Calculated properties

With r2SCAN, we obtain for Y2IrPt3Ga4 [P-4m2] an interband ε2 (0.5 eV) of 63, an interband ε2 (0.75 eV) of 50, an interband ε2 (1 eV) of 36, an interband ε2 (1.25 eV) of 25, an interband ε2 (1.5 eV) of 19 and an interband ε2 (2 eV) of 14.